compound & system & method & remark & log10 k$_{ads}$→TS (k in s⁻¹) at 300 °C & log10 k$_{ads}$→TS (k in s⁻¹) at 400 °C \\
\hline
α-cristobalite SiO2(101) with 4.9 single silanols per nm² & reaction O-H* + BCl3 → O-BCl2* + HCl (first ligand exchange), 1.63 nm² cell & transition-state theory on ωB97M-V//r2SCAN+rVV10 & r2SCAN+rVV10 missed its lab check on barriers; a lower path may exist; other bonds change too & 9.0 & 9.5 \\